DFT results

B2 C1 Se1 (I-42d) / PET-OMAD-S (machine-learned potential) / shear modulus (Hill average) 182.8 GPa / Young's modulus (Hill average) 419.5 GPa / elastic constant C11 410.7 GPa / elastic constant C12 72.30 GPa / elastic constant C13 102.1 GPa / elastic constant C33 411.4 GPa
mercury telluride (HgTe) (F-43m), under uniaxial strain of -1.5% in the [110] direction / PET-MAD-S 1.6 (machine-learned potential) / energy relative to the unstrained cell 0.802 meV/atom / uniaxial stress, positive in tension -0.477 GPa